According to r2SCAN on HSE06 geometries, the C<sub>N</sub>-Si<sub>B</sub> associate in h-BN (P6<sub>3</sub>/mmc) (S = 1/2 center of roughly Cs symmetry in charge state +1, lattice constants from experiment) has a total spin population on the B atoms of 0.06 electrons, a total spin population on the C atoms of 0.64 electrons, a total spin population on the N atoms of 0.28 electrons and a total spin population on the Si atoms of 0.02 electrons.